r2SCAN predicts that a neutral missing Te atom (site 5 of 7) in WV3SeTe7 [Cm, No. 8] (36-atom cell, from the pure elements) (remark: doubtful: it includes the strain energy of another functional's geometry) has a formation energy of 0.28 eV. optB88-vdW gives a neutral Au vacancy in TiAuAl2 [P4/mmm] (32-atom cell, from the pure elements) (remark: doubtful: it includes the strain energy of another functional's geometry) a formation energy of 2.31 eV. PET-OMAD-S (machine-learned potential) gives a neutral Ru vacancy (next to 6 La and 3 Mg) in MgLaRu [P31m] (27-atom cell, from the pure elements) a formation energy of -0.09 eV. PET-OMat-S (machine-learned potential) predicts that a neutral missing Sn atom (site 3 of 3) in ordered Sn0.5Ge0.5Te [C2, No. 5] (36-atom cell, from the pure elements) has a formation energy of 0.56 eV. r2SCAN gives a neutral missing In atom in CaMgIn [I4/mmm, No. 139] (30-atom cell, from the pure elements) a formation energy of 1.19 eV. PET-MAD-S 1.6 (machine-learned potential) predicts that a neutral missing Ta atom (site 2 of 2) in Ta3Ti2C5 [R-3m, No. 166] (40-atom cell, from the pure elements) has a formation energy of 4.46 eV. SCAN predicts that neutral Mg on the Hf site in Mg2HfO4 [I41/amd, No. 141] (28-atom cell, from the pure elements) (remark: doubtful: it includes the strain energy of another functional's geometry) has a formation energy of 8.12 eV. PBEsol predicts that neutral Zn on the Cd site in CdZn2SeTe2 [I-4m2, No. 119] (30-atom cell, from the pure elements) has a formation energy of -0.09 eV. r2SCAN predicts that a neutral missing Y atom (14-fold site) in Y4Rh3Au [P4/mmm, No. 123] (32-atom cell, from the pure elements) has a formation energy of 3.10 eV. PBEsol gives a neutral missing Te atom (site 3 of 4) in MgCd3Se2Te2 [P3m1, No. 156] (48-atom cell, from the pure elements) a formation energy of 3.10 eV. rVV10 gives neutral Te on the Ge site (site 2 of 3) in Ge3Sb2Se2Te4 [Cm, No. 8] (33-atom cell, from the pure elements) (remark: doubtful: it relaxed to a cell whose proportions differ from the given one's by over 8%) a formation energy of 0.85 eV. PBEsol predicts that a neutral missing Hf atom (site 2 of 3) in Hf3Ta2NbN6 [P3m1, No. 156] (48-atom cell, from the pure elements) has a formation energy of 2.71 eV. LDA gives a neutral missing Ag atom in AgCrTiS4 [I212121, No. 24] (28-atom cell, from the pure elements) (remark: doubtful: it includes the strain energy of another functional's geometry) a formation energy of 0.82 eV. HSE06+D3(BJ) predicts that neutral Ga on the Te site (site 3 of 3) in SbGaTe3 [P-1, No. 2] (30-atom cell, from the pure elements) (remark: doubtful: it includes the strain energy of another functional's geometry) has a formation energy of 0.90 eV. vdW-DF2 gives neutral interstitial H in WCo3Ni4 [I4/mmm, No. 139] (32-atom cell, from the pure elements) (remark: doubtful: it includes the strain energy of another functional's geometry) a formation energy of 0.71 eV. vdW-DF-cx predicts that a neutral missing Zn atom in SnZnSe2 [Pmmn, No. 59] (32-atom cell, from the pure elements) (remark: doubtful: it includes the strain energy of another functional's geometry) has a formation energy of 0.61 eV.